Compound & Space group & System & Theory & Remark & Result \\
\hline
free-standing 2H-MoSe2 monolayer containing Zr_Mo beside V_Se & - & - & r2SCAN+rVV10 & not checked against measurements & binding energy (positive if they attract) (between neutral defects) 0.30 eV \\
trigonal Cu2Al3 & P-3m1, No. 164 & paired Cu and Al vacancies & PBEsol & not checked against measurements; its lowest form is 2 × Cu vacancy plus Cu on Al's site & binding energy (positive if they attract) (2 × Cu vacancy and Cu on Al's site) 0.27 eV \\
vanadium on W's site beside O on Se's site in free-standing monolayer 2H-WSe2 & - & - & HSE06 & not checked against measurements & binding energy (positive if they attract) (between neutral defects) 0.18 eV \\
O on N's site beside a vacancy of N in free-standing monolayer h-BN & - & - & r2SCAN+rVV10 & depends on the cell's size; not checked against measurements & binding energy (positive if they attract) (between neutral defects) 2.84 eV \\
orthorhombic ScSi & Cmcm, No. 63 & complex of one Si atom on an Sc site and one Sc vacancy & PBEsol & not checked against measurements; its lowest form is 2 × Sc vacancy plus Si interstitial & binding energy (positive if they attract) (2 × Sc vacancy and Si interstitial) 2.76 eV \\
divacancy formed by removing one W atom and an adjacent S atom from a freestanding 2H-WS2 monolayer & - & - & r2SCAN+rVV10 & not checked against measurements & binding energy (positive if they attract) (between neutral defects) 2.03 eV \\
monoclinic AuAl & P2_1/m, No. 11 & complex of one Al atom on an Au site and one Au vacancy, cell_angle_beta 92 & RPBE & not checked against measurements & binding energy (positive if they attract) (Au vacancy and Al on Au's site) 0.13 eV \\
cubic NiAl & Pm-3m, No. 221 & complex of one Ni atom on an Al site and one Al vacancy & r²SCAN & not checked against measurements; its lowest form is Ni vacancy plus 2 × Ni on Al's site & binding energy (positive if they attract) (Ni vacancy and 2 × Ni on Al's site) 0.18 eV \\
orthorhombic LuSi & Cmcm, No. 63 & complex of one Lu atom on an Si site and one Si vacancy & r²SCAN & not checked against measurements & binding energy (positive if they attract) (Si vacancy and Lu on Si's site) 1.54 eV \\
divacancy formed by removing one Mo atom and an adjacent S atom from a freestanding 2H-MoS2 monolayer & - & - & HSE06 & not checked against measurements & binding energy (positive if they attract) (between neutral defects) 2.14 eV \\
Pd on Pt's site beside a vacancy of Se in free-standing monolayer 1T-PtSe2 & - & - & r2SCAN+rVV10 & not checked against measurements & binding energy (positive if they attract) (between neutral defects) 0.27 eV \\
rhombohedral Al5Mo & R-3c, No. 167 & complex of one Al atom on an Mo site and one Mo vacancy & PBEsol & not checked against measurements & binding energy (positive if they attract) (Mo vacancy and Al on Mo's site) 0.09 eV \\
Ni5Al3 & Cmmm & Al on Ni's site paired with one Ni vacancy, with the a axis shorter than b & r²SCAN & not checked against measurements & binding energy (positive if they attract) (Ni vacancy and Al on Ni's site) 0.06 eV \\
trigonal Pt2Al3 & P-3m1, No. 164 & paired Pt and Al vacancies & r²SCAN & not checked against measurements & binding energy (positive if they attract) (Al vacancy and Pt vacancy) 0.53 eV \\
substitutional N on the Te sublattice next to an adjacent V_Te in the same Te sublayer of unsupported monolayer 2H-MoTe2 & - & - & HSE06 & not checked against measurements & binding energy (positive if they attract) (between neutral defects) 0.15 eV \\
adjacent Se vacancies in the same plane of free-standing monolayer 1T-SnSe2 & - & - & r2SCAN+rVV10 & depends on the cell's size; a carrier spreads over the cell; not checked against measurements & binding energy (positive if they attract) (between neutral defects) 0.54 eV \\
IrSi & Pnma & Ir-Si divacancy & PBEsol & not checked against measurements; the perfect crystal would probably distort at 0 K; the crystal distorts easily, so it may depend on the cell; may not be converged with the cell's size & binding energy (positive if they attract) (Si vacancy and Ir vacancy) 0.54 eV \\
same-plane selenium divacancy in freestanding single-layer GeSe with the puckered structure & - & - & rev-vdW-DF2 & the same atoms are lower as another defect; not checked against measurements & binding energy (positive if they attract) (between neutral defects) 0.62 eV \\
orthorhombic Al6Re & Cmcm, No. 63 & paired Al and Re vacancies & r²SCAN & not checked against measurements; may depend on the cell's size; uses lower magnetic states in which it wasn't relaxed & binding energy (positive if they attract) (Al vacancy and Re vacancy) 0.50 eV \\
vanadium on Hf's site beside a vacancy of S in free-standing monolayer 1T-HfS2 & - & - & r2SCAN+rVV10 & not checked against measurements & binding energy (positive if they attract) (between neutral defects) 1.98 eV \\
Al3Ti & I4/mmm & Al on Ti's site paired with one Ti vacancy, D022 structure & r²SCAN & not checked against measurements & binding energy (positive if they attract) (Ti vacancy and Al on Ti's site) 0.09 eV \\
vacancy of S beside a vacancy of S in free-standing monolayer PdS2 (pentagonal) & - & - & rev-vdW-DF2 & not checked against measurements & binding energy (positive if they attract) (between neutral defects) -0.12 eV \\
Cu3Al & Pmmn & Al on Cu's site paired with one Cu vacancy, with the a axis shorter than b & PBEsol & not checked against measurements & binding energy (positive if they attract) (Cu vacancy and Al on Cu's site) 0.05 eV \\
Cu & Fm-3m & Cu divacancy & RPBE & not checked against measurements & binding energy (positive if they attract) (2 × Cu vacancy) 0.05 eV \\